Calculated properties

With SCAN, we obtain for orthorhombic La2TaNb3Ir4 (C222) (remark: doubtful: it includes the strain energy of another functional's geometry) an alloy formation enthalpy from the I4/mmm parent compounds LaTa2Ir2 and LaNb2Ir2 of 0.510 meV/atom.